Simulation summary

| Crystal | System | Theory | Remark | Result |
|---|---|---|---|---|
| adsorbed SiH₃ on the distorted bare c-TaN(100) surface | coverage 0.65 × 10¹⁴ cm⁻², molecular state | r²SCAN+rVV10 | the thin slab distorts; the surface is metastable, as it has a lower form; at best metastable, as a reacted form is lower in r2SCAN+rVV10 | min. d(Si–Ta), adsorbate Si to surface Ta 2.60 angstrom; min. d(H–Ta), adsorbate H to surface Ta 1.97 angstrom; largest change in Si-H bond length on adsorption 0.133 angstrom |
| Si₂H₆ adsorbed on the bare (110) facet of Ta | coverage 0.81 per nm², reacted: split into Si2H2 (on Ta) and 4 × H (on Ta), 4 Si-H bonds opened | vdW-DF2 | - | min. d(Si–Ta), adsorbate Si to surface Ta 2.58 angstrom |
| SiH2F2 adsorbed on Si-terminated TaSi2(10-12) | - | rev-vdW-DF2 | - | minimum bond length from adsorbed-species silicon to surface tantalum 2.67 angstrom; d_min(Si_ads-Si_surf) 2.69 angstrom; minimum bond length from adsorbed-species hydrogen to surface tantalum 1.89 angstrom; internal F-Si bond length of the adsorbate 1.62 angstrom; longest intra-adsorbate Si-H bond length 1.69 angstrom |